Computed values

formula; case; method; remark; Franck–Condon (vertical) transition level from charge 0 to +1, above E_v of a-HfO2 [eV]; ionic relaxation energy in charge state +1 after a vertical transition from charge state 0 [eV]; mass-weighted distortion ΔQ (+1/0) [amu^½ Å]
interstitial-type H defect near the boundary of non-crystalline HfO2 on non-crystalline SiO2; 4.0 Å into the amorphous HfO2 from interface 1, bonded to 1 O at charge +2, bonded to 3 Hf at charge -1; HSE06 hybrid DFT; "one site in one model; a metastable level; the glass itself may hold the carrier; the H stays a proton, with its electrons on the stack's own atoms; this method missed its lab check; includes rebonding"; 3.97; 1.52; 7.8